{"compound": "Rb2LiAlF6", "space_group": "Fm-3m", "method": "an optimally tuned hybrid (PBE-based)", "tuned share of exact exchange at short range [%]": 45.3, "spread of the Wannier function that it's tuned on [Å²]": 0.86}
{"compound": "HgB4O7 (mercury tetraborate)", "space_group": "#31", "method": "HSE06", "volume [Å³ per atom]": 8.2}
{"compound": "Zr5Os3O", "space_group": "P63/mcm", "method": "r2SCAN", "density [g/cm³]": 11.26, "cohesive energy [eV/atom]": 7.14, "states at Fermi level [per eV per atom]": 0.898}
{"compound": "K2CrO4 (potassium chromate(VI))", "space_group": "#164", "method": "r2SCAN", "formation energy [eV per atom]": -2.12, "experiment": "K2CrO4 (Pnma): formation enthalpy = -1403.7 kJ/mol (298 K)"}